Calculated properties

At the ωB97M-V/C-PCM//B3LYP-D4 level, the cleavage of the Ge–O bond by HF in water for the GeF3-OGe(OH)3 cluster model of GeO2 (3 additional explicit water molecules, 1 M etchant, associative mechanism) (remark: this method missed its lab check; the change with temperature is unreliable) shows a common logarithm of the transition-state theory (TST) rate per bond per second in 1 molar etchant at 80 °C of 7.5.

According to r2SCAN+rVV10, tetragonal (P42/nmc) Hf0.5Zr0.5O2:Ca with Ca at a cation-site fraction of 6.25% and compensating V_O at an O-site fraction of 3.12% (0% biaxial strain relative to the polar phase's (111) plane, lowest-energy orientation for this phase, one Hf15Zr15Ca2O62 SQS cell) (remark: the tetragonal cell is distorted, and is tetragonal only on average) has an effective coordination number of Ca of 6.7, an average bond distance of Ca to its bonded neighbors of 2.361 Å, an effective coordination number of Hf of 6.5, an average bond distance of Hf to its bonded neighbors of 2.125 Å, an effective coordination number of Zr of 6.8 and an average bond distance of Zr to its bonded neighbors of 2.160 Å.

According to HSE, an Ga3≡N• dangling bond near the Si3N4/polar GaN interfaces (0.8 Å into the GaN from interface 2, the N face, (000-1), of GaN against Si3N4, total charge 0, reaction: N• + H2 → N-H + H) (remark: one path at one site in one model; the released atom ends up bonded, not free; not checked against measurements) has an apparent reaction barrier measured from the isolated neutral dangling bond and gaseous H2 of 0.43 eV and a reaction energy referenced to isolated reactants, with the products fully separated of -0.32 eV.

At the DFT-LDA level, P42/nmc tetragonal ZrO2 containing 3.12% calcium and 6.25% tantalum on the metal sites (fully relaxed, single Zr29Ta2CaO64 SQS) (remark: not checked against measurements) shows an ε_∞ (mean) of 5.57.

According to r²SCAN, HfO2 in the monoclinic P21/c phase, Y substituting on 6.25% of cation sites and F on 3.12% of anion sites (fully relaxed, single Hf30Y2O62F2 SQS) (remark: not checked against measurements) has a calculated E_g (counting any defect levels) of 4.67 eV.

According to r2SCAN-D4//ωB97X-D3(BJ), the gas-phase ion-pair formation e⁻ + InMe2 → InMe⁺ + CH3⁻ + e⁻ (remark: not checked against measurements) has a 0 K thermochemical threshold energy of 8.45 eV.

At the rev-vdW-DF2 level, an interstitial H atom beneath the ScSi(010) surface with Sc termination (axes c < a < b, 1.7 H atoms/nm², most stable site up to 2.15 Å deep) (remark: this method missed its lab check on pure metals) shows a H solution energy relative to half a gas-phase H2 molecule (negative if exothermic) of 0.41 eV and a relative energy vs. surface H of 0.74 eV.

According to PBE0-D3(BJ), the gas-phase reaction SiCl3(OtBu) → SiCl3(OH) + Me2C=CH2 (remark: not checked against measurements) has a reaction enthalpy at 298 K of 70.6 kJ/mol and a reaction entropy ΔS_r (298 K, 1 bar) of 186 J/(mol K).

At the detailed balance with unit sticking on optB88-vdW//rev-vdW-DF2 level, SiO adsorbed on the Rh (211) facet (remark: the same calculation in rev-vdW-DF2 missed its lab check on binding energies) shows a log₁₀ of the desorption rate coefficient in s⁻¹ at 200 °C of -22.9, a log₁₀ of the desorption rate coefficient in s⁻¹ at 300 °C of -16.0 and a log₁₀ of the desorption rate coefficient in s⁻¹ at 400 °C of -11.2.

According to transition-state theory on rev-vdW-DF2//r2SCAN+rVV10, the reaction O-H* + MoCl5 → O-MoCl4* + HCl at a full inhibitor layer of butanethiol (bound by BuSH + OH* → C4H9S* + H2O; 3.0 per nm²) on hydroxylated monoclinic ZrO2(-111), with 4.5 bridging OH per nm² (1.33 nm² cell, gas at 10 Pa) (remark: not checked against measurements; from a constrained structure, not a true saddle; with estimated vibrations) has a log10(net TOF / s⁻¹) at 250 °C, without competing reactions of -3.5, a log10(net TOF / s⁻¹) at 400 °C, without competing reactions of 0.3 and a log10(net TOF / s⁻¹) at 550 °C, without competing reactions of 1.1.

At the ωB97M-V/SMD//B3LYP-D4 level, In–O cleavage of [In(OH)3-OSi(OH)3]⁻(aq) by OH⁻(aq) (In silicate cluster model) (3 extra explicit H2O, [etchant] = 1 M, hydrolysis pathway) (remark: this method missed its lab check; continuum solvation is poor at so high a charge; includes the metal's uptake of water; the metal may hold too few waters; forms with a further bridge, which can be much lower, were left out) shows an electronic energy ΔE of the prereaction complex referenced to the free reactants of -101.0 kJ/mol, a ΔE‡ for In–O cleavage relative to separated reactants of -70.2 kJ/mol and a relative electronic energy of the product complex (separated reactants set to zero) of -81.4 kJ/mol.

At the dielectric-dependent range-separated hybrid r2SCAN level, Fe on W's site in free-standing monolayer 2H-WSe2 (remark: such values missed their lab check) shows a transition level ε(+1/0) measured from the VBM of 0.47 eV, a transition level ε(+1/0) measured down from the CBM of 2.11 eV, a defect level ε(+1/0) with respect to the vacuum level of -5.30 eV, a transition level ε(0/-1) measured from the VBM of 1.54 eV, a transition level ε(0/-1) measured down from the CBM of 1.04 eV and a defect level ε(0/-1) with respect to the vacuum level of -4.23 eV.

According to PBEsol (partly with r2SCAN force constants) + T-matrix and Boltzmann transport, La on Ga's site in zinc-blende GaAs in F-43m (neutral, La relaxed off the site, 1e20 defects/cm³) (remark: the same calculation in r2SCAN missed its lab check; from a small supercell, whose images affect the defect strongly) has an average rate of phonon scattering by defects at 0.5 THz of 0.20 ns⁻¹, an average rate of phonon scattering by defects at 1 THz of 6.5 ns⁻¹, an average rate of phonon scattering by defects at 1.5 THz of 140 ns⁻¹, an average rate of phonon scattering by defects at 2 THz of 88 ns⁻¹, an average rate of phonon scattering by defects at 3 THz of 72 ns⁻¹ and an average rate of phonon scattering by defects at 4 THz of 81 ns⁻¹.

At the r2SCAN on HSE06 geometries level, gallium substituting for hafnium (Ga_Hf) in HZO in Pc (polar orthorhombic phase, Hf and Zr in alternate (001) planes, charge 0, spin 1/2, about C1 symmetry, nucleus: O with 1 Hf at 2.03 Å, 1 Ga at 2.05 Å and 1 Zr at 2.15 Å, 2.55 Å from the atom with the most spin) (remark: a lower, rearranged state exists; in a test radical the isotropic part was over 25% off the all-electron value) shows an isotropic ¹⁷O hyperfine constant A_iso of -18.6 MHz and a ¹⁷O anisotropic HFCC A_aniso (A∥ = A_iso + 2A_aniso) of -18.0 MHz.

According to transition-state theory with Eckart tunneling on PBE0-D3(BJ)//ωB97X-D3(BJ), the gas-phase reaction Hf(CH3)2Cp2 + SiH3OH → Hf(OSiH3)(CH3)2Cp + CpH (second reactant: a molecular model of a lone silanol, in its smallest model; surface modeled: silica) (remark: not checked against measurements; part of the path wasn't followed, so the barrier may be higher) has a log₁₀[k_∞(100 °C)/(cm³ molec⁻¹ s⁻¹)] of -23.6, a log₁₀[k_∞(200 °C)/(cm³ molec⁻¹ s⁻¹)] of -21.8, a log₁₀[k_∞(300 °C)/(cm³ molec⁻¹ s⁻¹)] of -20.7 and a log₁₀[k_∞(400 °C)/(cm³ molec⁻¹ s⁻¹)] of -19.8.

At the LAK on r2SCAN geometries level, an O atom (bonded to 3 Ga; 3.71 Å from the defect) at an O vacancy (charge 0; the missing O was bonded to 3 Ga; nearest metals Ga at 1.5 Å, Ga at 1.6 Å, Ga at 2.2 Å, Ga at 3.5 Å and Ga at 3.9 Å) in amorphous ternary oxide containing indium and gallium in a mole ratio of 1 to 5 (remark: such values missed their lab check; a learned potential made the glass) shows a ¹⁷O quadrupolar coupling constant C_Q of 4.60 MHz.